First-principles data

When Hg2SiGeP4 (I-4) is calculated with r2SCAN meta-GGA, the volume is 21.8 Å³/atom.